| Compound | Space group | Method | Remark | Formation energy referenced to the Cm phases of TaNb3B4 and TaNb3C4 [meV per atom] |
|---|---|---|---|---|
| BC3Nb3Ta | Cm | WC | doubtful: it includes the strain energy of another functional's geometry | 465.3 |